Calculated properties

| Formula | Space group | System | Theory | Remark | Result |
|---|---|---|---|---|---|
| clean Ir(111) | - | Si atom (in C8H20N2Si; bonded to 2 N, and to 2 Ir of the surface) of reacted SiH2(NHtBu)2 (split into C8H20N2Si (on Ir) and 2 × H (on Ir)), coverage 0.63 per nm² | r²SCAN on r²SCAN+rVV10 geometries | other products may be lower | Bader charge of Si (ground state) 2.43 e; Bader charge of Si (with the core hole, counting its charge) 1.46 e; adsorbate's gain of Bader electrons with the core hole (which overstates the charge transfer) 1.70 |
| clean Cu(100) | - | Si atom (bonded to N and 3 C) of intact adsorbed SiMe3(NMe2), coverage 0.99 per nm² | r²SCAN on r²SCAN+rVV10 geometries | the hole is probably overscreened in this small cell | Bader charge of Si (with the core hole, counting its charge) 2.07 e; adsorbate's gain of Bader electrons with the core hole (which overstates the charge transfer) 0.35 |
| Si(100)-(2×1), with one H on each dimer atom | - | surface Si atom (bonded to 4 Si, and to Cu of the adsorbate; 1.1 Å below the adsorbate-free surface's top heavy atom) beside the adsorbed product of the step Si-H* + Cu(acac)2 → Si-Cu(acac)* + Hacac, coverage 0.85 per nm² | r²SCAN on r²SCAN+rVV10 geometries | the product may have lower forms | Bader charge of Si (ground state) -0.05 e; Bader charge of Si (with the core hole, counting its charge) -1.35 e |
| fluorinated (1̄11) surface of monoclinic HfO₂ with 18.3 F atoms per nm² | - | Si atom (bonded to 3 H and Si; 2.2 Å above the adsorbate-free surface's top heavy atom) of intact adsorbed Si2H6, coverage 0.76 per nm² | r²SCAN on r²SCAN+rVV10 geometries | the surface is metastable, as it has a lower form | Bader charge of Si (ground state) 2.21 e; Bader charge of Si (with the core hole, counting its charge) 0.82 e; adsorbate's gain of Bader electrons with the core hole (which overstates the charge transfer) 0.07 |
| Pt2Si | I4/mmm | - | r2SCAN | - | Bader charge of Si (on the site beside 8 Pt) 1.61 e |
| Si₀.₅Ge₀.₅(100)-p(2×2) (clean, asymmetric-dimer model) | - | surface Si atom (bonded to Si and Ge, and to O of the adsorbate; 0.7 Å below the adsorbate-free surface's top heavy atom) beside reacted N2O (split into N2 (with no bond to the surface) and O (on Si)), coverage 0.82 per nm² | r²SCAN on r²SCAN+rVV10 geometries | one random arrangement of the alloy; other products may be lower; less sure, as electrons probably drifted into a level that the hole pulls down | Bader charge of Si (with the core hole, counting its charge) 0.31 e |
| TaB₂ | P6/mmm | vacancy-mediated Si diffusion, on Ta's site, paired with a vacancy of Ta | r2SCAN | - | Bader charge of Si (at the transition state) 1.04 e; magnetic moment of Si (at the transition state) 0 μB; relaxation volume (at the transition state) 2.5 Å³; shortest Si-B distance (at the transition state) 2.11 Å; shortest Si-Ta distance (at the transition state) 2.44 Å |
| 4H-SiC | P63mc | Be on Si's site next to Cl on C's site, 4H polytype, charge -1, on the Si site with 4 C at 1.88 to 1.89 Å and the C site with 4 Si at 1.88 to 1.90 Å, atom: Si with 3 C at 1.85 Å and 3 Si at 2.47 to 2.49 Å, 2.6 Å from the defect | r2SCAN | - | Bader charge of Si (ground state) 1.90 e; change in the Bader charge of Si (from the perfect crystal) -0.84 e |
| Ge | Fd3̄m | cleavage through a sheet of Si on Ge sites in the (100) plane, 1.55 Si per nm² or 1 per 4 primitive cells of the plane, neutral cell, cut between atomic planes 1.42 Å apart, with Si on the relaxed surface after cleaving | r2SCAN | - | Bader charge of Si 0.16 e; shortest Si-Ge distance 2.386 Å; height of Si above the outermost host atom -0.92 Å |
| dehydrated amorphous SiO₂ with strained, exposed Si sites and 1.4 free OH/nm² | - | surface Si atom (bonded to 4 O, and to C of the adsorbate; 1.4 Å below the adsorbate-free surface's top heavy atom) beside intact adsorbed (benzene)(1,3-cyclohexadiene)ruthenium, coverage 0.69 per nm² | r²SCAN on r²SCAN+rVV10 geometries | one small patch, and a learned potential made the glass; the surface is metastable, as it has a lower form | Bader charge of Si (ground state) 3.16 e; Bader charge of Si (with the core hole, counting its charge) 2.99 e |